Calculated properties

We ran r2SCAN on HSE06 geometries on the C_B–C_N complex in h-BN (at the measured lattice, charge +1, spin 1/2, about C2v symmetry, nucleus: C with 1 C at 1.43 Å and 2 B at 1.54 Å, part of the defect and with the most spin) and found that its Voronoi spin population of the atom is 0.503 electrons.
When a Ga atom (bonded to 1 H at 1.83 Å and 4 N at 1.96 to 2.02 Å; bonded to the added H; 4.2 Å into the GaN from the interface at the N face (000-1) of GaN) at interstitial H (charge -1; 4.9 Å into the GaN from the interface at the N face (000-1) of GaN) in a stack of Al2SiO5 on (0001) GaN is calculated with PBEsol ΔSCF on HSE06 geometries (remark: atoms' shifts narrowly missed their lab check; one small model of the interface), the Ga 2p chemical shift relative to the same atom in the absence of the defect is -0.68 eV, the Ga 2p binding-energy shift excluding final-state screening, vs. the same atom with no defect is -0.66 eV and the final-state term of ΔE_B(Ga 2p) relative to the same atom in the defect-free model is -0.02 eV.
We ran HSE06-D3(BJ)//r2SCAN+rVV10 on the reaction O-SnBr3* + H2O → O-SnBr2(OH)* + HBr (co-reactant's ligand exchange; following O-H* + SnBr4 → O-SnBr3* + HBr; the grafted Sn is bonded to one O and one OH of the surface) on hydroxylated rutile SnO2(110), with 4.7 terminal OH and 4.7 bridging OH per nm² (1.29 nm² cell) (remark: r2SCAN+rVV10 missed its lab check on barriers; sensitive to the slab's thickness) and found that its activation barrier relative to the adsorbed state is 1.05 eV, its transition-state energy relative to the separated reactants is 0.37 eV, its energy barrier of the reverse surface reaction, from adsorbed products is 0.10 eV and its effective energy barrier including the desorption step (largest climb from any state to any later state) is 1.28 eV.
When the reaction La-O + H2S → La-SH + H-O of one molecule with one La-O bond in La2Si2O7 in the amorphous state (at one 2.41 Å bond picked for a low transition state, with the attacked La bonded to 7 O, and the leaving O to 1 Si and 2 La at angles of 97° and 121° to the bond, with the molecule beside it, before it reacts) is calculated with r2SCAN+rVV10 (remark: a learned potential made the glass; other bonds change too), the Bader charge on La at the site of attack is 2.23 e, the Bader charge of the leaving oxygen is -1.55 e, the partial charge (Bader) on the molecule's S is -0.08 e and the q_Bader(transferred H) is 0.02 e.
When an O atom (bonded to 3 Ga; to 2 Ga without the defect; 3.50 Å from the defect) at interstitial H (charge +1; as a hydroxyl; nearest metals Ga at 2.3 Å, Ga at 2.5 Å, Ga at 2.6 Å, Ga at 2.7 Å and Ga at 2.9 Å) in a-InGaO (In:Ga = 1:5) is calculated with LAK on r2SCAN geometries (remark: such values missed their lab check; a learned potential made the glass), the C_Q(¹⁷O) is 5.79 MHz.
When a ferroelectric Pca2_1 Hf0.5Zr0.5O2(001) film sandwiched between O-terminated RuO2(100) electrodes under short-circuit conditions (8 cation planes thick, ordered alloy, rutile RuO2 strained to fit the film, abrupt single-domain model, polarization counted from cubic fluorite, with 1 O added for each outermost cation at its top interface, polarized away from the top interface) is calculated with HSE06 band edges on the r2SCAN+rVV10 line-up (remark: this method missed its lab check; sensitive to spin), the electron injection barrier at the electrode from which the polarization points away is 4.36 eV, the electron barrier height for polarization directed toward the interface is 2.51 eV, the p-type Schottky barrier with polarisation pointing away from the interface is 1.41 eV and the p-type Schottky barrier with polarisation pointing towards the interface is 3.26 eV.
We ran B2GP-PLYP-D3(BJ)//ωB97X-D3(BJ) on gaseous Ga(NH2)(NHtBu)2 (name: amidobis(tert-butylamido)gallium) (remark: not checked against measurements; the ion is at best metastable) and found that its adiabatic electron affinity (AEA) is -0.15 eV and its VDE (anion) is 0.96 eV.
We ran ωB97M-V/SMD//B3LYP-D4 on the transition state in the aqueous cleavage of the Hf-O bond of Hf(OH)F2-OHf(OH)3 (a cluster model of HfO2) by water (3 further explicit waters, in pure water, hydrolysis; at this point: Hf-O breaks) and found that its bond order (Wiberg) of the Hf–O linkage to the departing fragment is 0.06, its IAO atomic charge at the Hf centre is 1.85 e and its charge of the departing O atom in the intrinsic atomic orbital basis is -0.84 e.
When an O atom (bonded to 2 In and 1 Ga; 3.14 Å from the defect) at interstitial H (charge +1; as a hydroxyl; nearest metals In at 2.5 Å, In at 2.6 Å, In at 2.8 Å, Ga at 2.8 Å and In at 3.1 Å) in a-InGaO (In:Ga = 2:1) is calculated with r²SCAN (remark: such values missed their lab check; a learned potential made the glass), the C_Q(¹⁷O) is 3.89 MHz and the asymmetry parameter of the nuclear quadrupole interaction is 0.49.
When the aqueous conversion of [Hg(C3H3O4)(H2O)4]⁺ (square pyramidal, singlet, ligand bound by 1 carboxyl O, protonated at carboxyl O) to [Hg(C3H3O4)(H2O)5]⁺ (octahedral, singlet, ligand bound by 1 carboxyl O, protonated at carboxyl O) (balanced by liquid water; ligand, in any protonation state: malonate) is calculated with ωB97M-V/SMD//B3LYP-D4 with 12 explicit outer waters and a learned potential's vibrations (remark: not checked against measurements; unsure by about 10 kJ/mol), the standard Gibbs free energy change at 25 °C is 5.0 kJ mol⁻¹.
When a Ga atom (bonded to 5 O; to 4 O without the defect; 3.43 Å from the defect) at interstitial H (charge -1; as a hydroxyl; nearest metals Ga at 2.4 Å, Ga at 2.5 Å, Ga at 2.8 Å, Ga at 3.0 Å and Ga at 3.2 Å) in a-GaZnO (Ga:Zn = 5:1) is calculated with r²SCAN (remark: such values missed their lab check; a learned potential made the glass; metals trap two of the electrons; includes a lasting rearrangement of the glass), the ⁷¹Ga QCC (C_Q) is 25.6 MHz and the asymmetry parameter of the nuclear quadrupole interaction is 0.30.
We ran ωB97X-D3(BJ) (ωB97X-V for some structures) on the precursor complex in the gas-phase ligand metathesis of WHCl4 with BH3 giving WH2Cl3 and BH2Cl (total electron spin 1/2) and found that its relative entropy at 298 K and 1 bar (vs. separated reactants) is -163.0 J/(mol K).
When Ca on La's site next to Mg on Al's site in rhombohedral LaAlO3 (R-3c) (in its lowest form at each charge) is calculated with DD-r2SCAN (remark: rough, as the host's stress is far from linear; the pair may not be bound; not checked against measurements), the d(E_T − E_V)/dp, 0/-2 level is -6 meV/GPa and the pressure dependence of the (0/-2) level depth below E_C, d(E_C − E_T)/dP is -3 meV/GPa.
When a C atom (bonded to H and C, and to 3 Ru of the surface) of intact adsorbed dicobalt hexacarbonyl tert-butylacetylene on clean (0001) surface of ruthenium (surface coverage 0.63 nm⁻²) is calculated with RPBE ΔSCF on r2SCAN+rVV10 geometries (remark: its lab check passed, but had no case like this; partly dissociated, with a bond stretched by over 18%), the C 1s binding energy (referenced to the Fermi level, calibrated to one measured line) is 284.07 eV.
We ran harmonic transition-state theory on optB88-vdW//rev-vdW-DF2 on the elementary step SiH3Cl* → SiH3* + Cl* on the Si-terminated (110) surface of Mo3Si at a preadsorbed Si coverage of 8.9 nm⁻² (supercell area of 1.35 nm²) (remark: the same calculation in rev-vdW-DF2 missed its lab check on clean surfaces' barriers) and found that its decadic logarithm of the forward rate coefficient in s⁻¹ at 200 °C is 5.6, its decadic logarithm of the forward rate coefficient in s⁻¹ at 300 °C is 6.6, its decadic logarithm of the forward rate coefficient in s⁻¹ at 400 °C is 7.4, its log10 k_b (s⁻¹ per site, unit coverages) at 300 °C is 0.4 and its log10 of the probability of reaction per surface impingement from the gas at 300 °C is -4.3.
When the formation of solid TiSi2 from TiI4(g), 2 SiHCl3(g) and 4 H2(g) with release of 6 HCl(g) and 4 HI(g) is calculated with r2SCAN+rVV10//rev-vdW-DF2 (remark: this method missed its lab check, putting depositions too far uphill), the electronic contribution to the reaction energy is 7.81 eV, the reaction free energy ΔG(T = 200 °C, p_i = 1 bar for each gas) is 5.67 eV, the reaction free energy ΔG(T = 300 °C, p_i = 1 bar for each gas) is 5.25 eV and the reaction free energy ΔG(T = 400 °C, p_i = 1 bar for each gas) is 4.84 eV.